Simulation summary

Within HSE06 with spin–orbit coupling, holes in Al2WO6 [P42/mnm] is found to have a S at carrier concentration 1e+18 cm⁻³ and T = 300 K of 557 μV/K, a S at carrier concentration 1e+19 cm⁻³ and T = 300 K of 360 μV/K, a S at carrier concentration 1e+20 cm⁻³ and T = 300 K of 174 μV/K and a S at carrier concentration 1e+21 cm⁻³ and T = 300 K of 47 μV/K.

P-type transport in Zn₂TaN₃ [Cmc2₁] was studied in r2SCAN with spin–orbit coupling, where its S at carrier concentration 1e+18 cm⁻³ and T = 300 K equals 621 μV/K, its S at carrier concentration 1e+19 cm⁻³ and T = 300 K equals 424 μV/K, its S at carrier concentration 1e+20 cm⁻³ and T = 300 K equals 235 μV/K and its S at carrier concentration 1e+21 cm⁻³ and T = 300 K equals 78 μV/K.

Within r2SCAN with spin–orbit coupling, conduction electrons in scheelite-type BiAsO₄ is found to have a S at carrier concentration 1e+18 cm⁻³ and T = 300 K of -570 μV/K, a S at carrier concentration 1e+19 cm⁻³ and T = 300 K of -373 μV/K, a S at carrier concentration 1e+20 cm⁻³ and T = 300 K of -187 μV/K and a S at carrier concentration 1e+21 cm⁻³ and T = 300 K of -57 μV/K.

Holes in BaCa2As2 [P-3m1] was studied in r2SCAN with spin–orbit coupling, where its S at carrier concentration 1e+18 cm⁻³ and T = 300 K equals 669 μV/K, its S at carrier concentration 1e+19 cm⁻³ and T = 300 K equals 473 μV/K, its S at carrier concentration 1e+20 cm⁻³ and T = 300 K equals 291 μV/K and its S at carrier concentration 1e+21 cm⁻³ and T = 300 K equals 155 μV/K.

Conduction electrons in K₃VO₂(SO₄)₂ [P2₁] was studied in r2SCAN with spin–orbit coupling (remark: The electrons are so heavy that they may hop rather than move in bands, which the calculation assumes), where its S at carrier concentration 1e+18 cm⁻³ and T = 300 K equals -802 μV/K, its S at carrier concentration 1e+19 cm⁻³ and T = 300 K equals -604 μV/K, its S at carrier concentration 1e+20 cm⁻³ and T = 300 K equals -405 μV/K and its S at carrier concentration 1e+21 cm⁻³ and T = 300 K equals -201 μV/K.

Within r2SCAN with spin–orbit coupling, conduction electrons in Ba₂SrBi₂ [Cmc2₁] (remark: The undoped crystal's own electrons and holes change the coefficient by 10 μV/K or more up to 10¹⁸ per cm³ at 900 K, and the second set's often at heavier doping and lower temperature too. Those values hang on the gap, and on giving electrons and holes the same relaxation time. r2SCAN usually makes a gap too narrow. HSE06 gives these bands a gap of 0.88 eV) is found to have a S at carrier concentration 1e+18 cm⁻³ and T = 300 K of -376 μV/K, a S at carrier concentration 1e+19 cm⁻³ and T = 300 K of -189 μV/K, a S at carrier concentration 1e+20 cm⁻³ and T = 300 K of -61 μV/K and a S at carrier concentration 1e+21 cm⁻³ and T = 300 K of -34 μV/K.

Within r2SCAN with spin–orbit coupling, conduction electrons in α-Sn₂P₂O₇ is found to have a S at carrier concentration 1e+18 cm⁻³ and T = 300 K of -536 μV/K, a S at carrier concentration 1e+19 cm⁻³ and T = 300 K of -340 μV/K, a S at carrier concentration 1e+20 cm⁻³ and T = 300 K of -159 μV/K and a S at carrier concentration 1e+21 cm⁻³ and T = 300 K of -51 μV/K.

Conduction electrons in InPO₄ [Pnma] was studied in r2SCAN with spin–orbit coupling, where its S at carrier concentration 1e+18 cm⁻³ and T = 300 K equals -380 μV/K, its S at carrier concentration 1e+19 cm⁻³ and T = 300 K equals -191 μV/K and its S at carrier concentration 1e+20 cm⁻³ and T = 300 K equals -58 μV/K.

P-type transport in wurtzite CdTe [P6₃mc] was studied in r2SCAN with spin–orbit coupling (remark: The undoped crystal's own electrons and holes change the coefficient by 10 μV/K or more up to 10¹⁸ per cm³ at 900 K, and the second set's often at heavier doping and lower temperature too. Those values hang on the gap, and on giving electrons and holes the same relaxation time. r2SCAN usually makes a gap too narrow. HSE06 gives these bands a gap of 1.32 eV), where its S at carrier concentration 1e+18 cm⁻³ and T = 300 K equals 454 μV/K, its S at carrier concentration 1e+19 cm⁻³ and T = 300 K equals 268 μV/K, its S at carrier concentration 1e+20 cm⁻³ and T = 300 K equals 116 μV/K and its S at carrier concentration 1e+21 cm⁻³ and T = 300 K equals 30 μV/K.

Holes in Mg3Ga2S6 [R3] was studied in r2SCAN with spin–orbit coupling, where its S at carrier concentration 1e+18 cm⁻³ and T = 300 K equals 665 μV/K, its S at carrier concentration 1e+19 cm⁻³ and T = 300 K equals 466 μV/K, its S at carrier concentration 1e+20 cm⁻³ and T = 300 K equals 269 μV/K and its S at carrier concentration 1e+21 cm⁻³ and T = 300 K equals 85 μV/K.

Holes in YScO3 [P63/mmc] was studied in HSE06 with spin–orbit coupling, where its S at carrier concentration 1e+18 cm⁻³ and T = 300 K equals 616 μV/K, its S at carrier concentration 1e+19 cm⁻³ and T = 300 K equals 418 μV/K, its S at carrier concentration 1e+20 cm⁻³ and T = 300 K equals 231 μV/K and its S at carrier concentration 1e+21 cm⁻³ and T = 300 K equals 109 μV/K.

Electrons in BaAgAs [P63/mmc] was studied in r2SCAN with spin–orbit coupling (remark: The undoped crystal's own electrons and holes change the coefficient by 10 μV/K or more up to 10¹⁸ per cm³ at 600 K and up to 10¹⁹ at 900 K, and the second set's often at heavier doping and lower temperature too. Those values, of which some even have their sign reversed, hang on the gap, and on giving electrons and holes the same relaxation time. r2SCAN usually makes a gap too narrow. HSE06 gives these bands a gap of 0.65 eV), where its S at carrier concentration 1e+18 cm⁻³ and T = 300 K equals -336 μV/K, its S at carrier concentration 1e+19 cm⁻³ and T = 300 K equals -227 μV/K, its S at carrier concentration 1e+20 cm⁻³ and T = 300 K equals -143 μV/K and its S at carrier concentration 1e+21 cm⁻³ and T = 300 K equals -59 μV/K.

P-type transport in BaZnTe₂O₇ [Ama2] was studied in HSE06 with spin–orbit coupling, where its S at carrier concentration 1e+18 cm⁻³ and T = 300 K equals 632 μV/K, its S at carrier concentration 1e+19 cm⁻³ and T = 300 K equals 434 μV/K, its S at carrier concentration 1e+20 cm⁻³ and T = 300 K equals 240 μV/K and its S at carrier concentration 1e+21 cm⁻³ and T = 300 K equals 81 μV/K.

Conduction electrons in MgZnO₂ [P3m1] was studied in HSE06 with spin–orbit coupling, where its S at carrier concentration 1e+18 cm⁻³ and T = 300 K equals -339 μV/K, its S at carrier concentration 1e+19 cm⁻³ and T = 300 K equals -156 μV/K and its S at carrier concentration 1e+20 cm⁻³ and T = 300 K equals -43 μV/K.

Within HSE06 with spin–orbit coupling, p-type transport in In₂AlP₃ [I4̄m2] is found to have a S at carrier concentration 1e+18 cm⁻³ and T = 300 K of 468 μV/K, a S at carrier concentration 1e+19 cm⁻³ and T = 300 K of 279 μV/K, a S at carrier concentration 1e+20 cm⁻³ and T = 300 K of 125 μV/K and a S at carrier concentration 1e+21 cm⁻³ and T = 300 K of 50 μV/K.

P-type transport in Cd(CH₄N₂S)₂(SCN)₂ [P1̄] was studied in HSE06 with spin–orbit coupling (remark: The holes are so heavy that they may hop rather than move in bands, which the calculation assumes), where its S at carrier concentration 1e+18 cm⁻³ and T = 300 K equals 753 μV/K, its S at carrier concentration 1e+19 cm⁻³ and T = 300 K equals 555 μV/K, its S at carrier concentration 1e+20 cm⁻³ and T = 300 K equals 358 μV/K and its S at carrier concentration 1e+21 cm⁻³ and T = 300 K equals 168 μV/K.